Calculated properties

4H-SiC, Be-on-Si substitution paired with a Sc-on-Si substitution, minimum-energy configuration at every charge state
functional: DD-r2SCAN
remark: not checked against measurements
transition level above valence band (0/-1): 0.55 eV
pressure coefficient of the transition level's height above the valence band (0/-1): -18 meV/GPa
pressure coefficient of the transition level's depth below the conduction band (0/-1): 21 meV/GPa

rutile TiO$_2$, Mo-on-Ti substitution, N↑ − N↓ equivalent to 2 μB at q = 0 and 3 μB at q = -1, higher-lying local minimum at q = 0
functional: DD-r2SCAN
remark: depends on the cell's size
transition level above valence band (0/-1): 2.74 eV
transition level below conduction band (0/-1): 0.73 eV

α-quartz GeO$_2$, B-on-Ge substitution, N↑ − N↓ equivalent to 2 μB at q = +1 and 1 μB at q = 0, higher-lying local minimum at q = 0
functional: HISS
remark: the same atoms are lower as another defect; this method missed its lab check
transition level above valence band (+1/0): 1.02 eV
transition level below conduction band (+1/0): 5.89 eV

cubic BAs, As antisite on the B site paired with a Be-on-B substitution, minimum-energy configuration at every charge state
functional: DFT-HSE06
remark: not checked against measurements
transition level above valence band (+1/0): 1.20 eV
pressure coefficient of the transition level's height above the valence band (+1/0): 5 meV/GPa
pressure coefficient of the transition level's depth below the conduction band (+1/0): -11 meV/GPa

Si$_2$CN$_4$ (space group No. 41), Rh-on-Si substitution
functional: r2SCAN with HSE06 band edges
remark: less sure for a partly filled d or f shell; an unsure finite-size correction; the carriers may be the host's own; a charge may not be stable; the host's gap may be too narrow
transition level above valence band (-2/-3): 5.21 eV
transition level below conduction band (-2/-3): 0.56 eV
transition level above valence band (-3/-4): 5.23 eV
transition level below conduction band (-3/-4): 0.54 eV

zincblende ZnTe, Sn-on-Zn substitution, M$_{tot}$ = 0 μ_B at q = +2, M$_{tot}$ = 1 μ_B at q = +1
functional: DFT-HSE06
transition level above valence band (+2/+1): 0.73 eV
transition level below conduction band (+2/+1): 1.51 eV

rutile MgF$_2$, Mn-on-Mg substitution
functional: DD-RSH-CAM
remark: less sure for a partly filled d or f shell; a charge may not be stable; the carriers may be the host's own; the host's gap may be too wide; this method missed its lab check
transition level above valence band (+3/+2): 3.04 eV
transition level below conduction band (+3/+2): 11.18 eV

diamond cubic Si, Pd at a substitutional site paired with a H interstitial defect, minimum-energy configuration at every charge state
functional: DFT-HSE06
remark: the spin is unsure
transition level above valence band (0/-1): 0.82 eV
pressure coefficient of the transition level's height above the valence band (0/-1): -8 meV/GPa
pressure coefficient of the transition level's depth below the conduction band (0/-1): -10 meV/GPa

HfZrO4 (space group P21), Rh on Hf's site, an ordered alloy
functional: G₀W₀@r2SCAN + r2SCAN relaxation energies
remark: less sure for a partly filled d or f shell; an unsure finite-size correction; the host's gap may be too narrow; not converged with the cell's size; not checked against measurements
transition level above valence band (-3/-5): 4.93 eV

theta-Al$_2$O$_3$, N-on-O substitution, oxygen site having 4 aluminum neighbours, mean distance 1.93 Å, excess of spin-up over spin-down worth 1 μB at charge 0 and 0 μB at charge -1, charge 0 relaxed to a metastable form
functional: DD-r2SCAN
transition level above valence band (0/-1): 3.18 eV
transition level below conduction band (0/-1): 5.47 eV

Al$_2$SbAs (space group No. 115), B interstitial defect, alloy with an ordered atomic arrangement
functional: G₀W₀@r2SCAN + r2SCAN+rVV10 relaxation energies
remark: a lower state may be missing; spin-orbit coupling matters here, and is left out; not converged with the cell's size; not checked against measurements
transition level above valence band (+1/0): 0.59 eV
transition level above valence band (0/-1): 1.29 eV

interstitially incorporated Ni in amorphous La$_2$Hf$_2$O$_7$, cell average, taking the minimum-energy configuration from each cell
functional: DFT-r2SCAN
remark: not checked against measurements; a learned potential made the glass
transition level above valence band (+3/+2): 0.62 eV
transition level above valence band (+2/+1): 1.91 eV
transition level above valence band (+1/0): 2.66 eV
transition level above valence band (0/-1): 3.64 eV